| compound | space group | case | functional | remark | result |
|---|---|---|---|---|---|
| (10-10)-oriented Ce1 O4 Th1 surface | P63mc | - | r2SCAN+rVV10 | - | surface energy σ 1.29 J/m2 |
| (10-12)-oriented ordered WTe1.5Se0.5 surface | P3m1 | - | r2SCAN+rVV10 | perhaps lowered by a distortion | surface energy σ 0.86 J/m2 |
| Ni3GaSi5 | Imm2 | - | r²SCAN | - | heat of formation -0.38 eV per atom |
| MgZrRh2 | Fm-3m | (211) surface | GGA-PBEsol | - | work function 3.80 eV |